Simulation summary

Q: What does DFT (r2SCAN) give for Ti substituting for Al at the coincidence interface of NiAl(110) with bcc Ta(110) (0.70 nm² of interface per solute atom, supercell with 2:3 surface cells, rotation angle 0°, in-plane strains in Ta of 0.1% and 0.1%) (remark: not checked against measurements; an idealized interface, with no sites tried inside the Ta; the conductor would break within itself first)?
A: The E_seg^FS, substitutional solute from bulk NiAl to the NiAl fracture surface (negative = bound) is -0.19 eV.

Task: estimate the DFT (r2SCAN) result for Ti occupying Al sites at the coincidence-lattice interface of NiAl(110) against Ta-terminated TaN(0001) (WC structure) (1.51 nm² of interface per solute atom, surface cell ratio 13:20, relative rotation 16.1°, residual TaN strain 1.5% / -0.6%) (remark: not checked against measurements; an idealized interface, with no sites tried inside the TaN; the host has moments that may be an artifact; the conductor would break within itself first).
Answer: E_seg^FS, substitutional solute from bulk NiAl to the NiAl fracture surface (negative = bound) -0.22 eV